GLLB-SC run on ZrTi₂GeO₈ (space group Cm) finished: electron effective mass m* = 1.54 m₀
r2SCAN+D3(BJ) run on Ta2SnS2Se4 (space group P3m1) finished: reflectivity at 589 nm = 25.93 %, index of refraction at 589 nm = 3.040, absorption index k at 589 nm = 0.308, index of refraction at 193 nm = 2.097, absorption index k at 193 nm = 2.179
r2SCAN run on RhCo2Pt2Al5 (space group P4/mmm) finished: D_calc = 9.527 g/cm³, average nearest-neighbor distance = 2.538 Å, lattice constant a = 2.927 Å, cell length c = 15.18 Å, ⟨dNN⟩ (Pt site, 8-fold coordination) = 2.657 Å
HSE06+D3(BJ) run on Sr₃Bi₂Se₄Te₂ (space group R3̄m) finished: lowest ω_opt(Γ) (< 0 if imaginary) = 26.35 cm^-1
r2SCAN run on SnSi₈C (space group R3m) finished: formation energy from the elements = 0.30 eV/atom
EAM (force field) run on Ti₂Ni₅ (space group R3̄m) finished: lowest ω_opt(Γ) (< 0 if imaginary) = 50.40 cm^-1
MVS run on ThPb (space group R3̄m) finished: calculated bandgap energy = 0.00 eV
PET-OMat-S (machine-learned potential) run on ordered In₀.₇₅Ga₀.₂₅P (space group Amm2), +2.25% (001) biaxial strain (remark: without LO-TO splitting) finished: highest-frequency Γ mode without LO–TO splitting = 315 cm^-1